PBEsol predicts that ordered Zr0.5Ti0.5TaO4 (P2/m, no. 10) (at 7.5 gigapascals) has a net moment of 0.1 μB/atom.
HSE06+D3(BJ) gives VSe2 (P63mc, no. 186) (at the lattice parameters of TaSe2) a net moment of 0.3 μB/atom.
PBEsol predicts that Pt7Co (Fm-3m, no. 225) (remark: doubtful) has a net moment of 0.5 μB/atom.
PBEsol gives Ca2CuF8 (C2/m) (+2% biaxial strain in the (010) plane) a net moment of 0.1 μB/atom.
PBE0-1/3 gives BaLaNiSbO6 (Cm) (at 4 GPa) a net moment of 0.2 μB/atom.
PBEsol gives LuNi5 (P6/mmm, no. 191) a net moment of 0.2 μB/atom.
SCAN gives Co2NiGa (P4/mmm) (on the lattice of Pt2NiGa) a net moment of 0.9 μB/atom.
r2SCAN+rVV10 gives C12H20CoN2O12 (C2/m, no. 12) (at 2 gigapascals) a net moment of 0.1 μB/atom.
vdW-DF gives Mn2HgS2Te (Imm2, no. 44) (remark: not the ground state) a net moment of 1.7 μB/atom.
PBEsol predicts that Ag4Co (Ibam, no. 72) has a net moment of 0.3 μB/atom.
PBEsol+SOC predicts that L12 Fe3Ga (Pm-3m, no. 221) (+1.5% [111] uniaxial strain, lateral dimensions fixed) has a net moment of 1.7 μB/atom.
r2SCAN+D3(BJ) predicts that VPt2Te6 (P-3m1, no. 164) has a net moment of 0.2 μB/atom.
PBEsol gives Li2MnTeO6 (R3, no. 146) (parallel magnetic moments) a net moment of 0.3 μB/atom.
HSE06 gives Y2MnZrS6 (R3, no. 146) (+0.8% biaxial strain parallel to (10-10)) a net moment of 0.5 μB/atom.
HSE03 predicts that FeCoPd6 (P4/mmm, no. 123) (-2.25% biaxial strain parallel to (001)) has a net moment of 1.0 μB/atom.
MGGAC predicts that Mn2PtPdNi2 (P4/mmm, no. 123) (at 6 gigapascals) has a net moment of 1.7 μB/atom.